{"formula": "a free-standing (101) film of 5 cation layers cut from polar orthorhombic (Pca21) HfO2", "case": "polar axis c, bare", "xc": "r2SCAN+rVV10", "remark": "not checked against measurements; it may have no barrier to the lower form; only metastable", "cation interlayer distance d_1,2, counted from the positive polar face [angstrom]": 1.961, "cation interlayer distance d_2,3, counted from the positive polar face [angstrom]": 1.666, "cation interlayer distance d_3,4, counted from the positive polar face [angstrom]": 1.871, "cation interlayer distance d_4,5, counted from the positive polar face [angstrom]": 1.656}